DFT results

At the LDA level, LiAu2PbSn2 [R3m] shows a formation energy of -0.19 eV per atom.